B2 W0.5Mo0.5; SevenNet-l3i5 (machine-learned potential); ΔE relative to Ama2: 6.58 meV per atom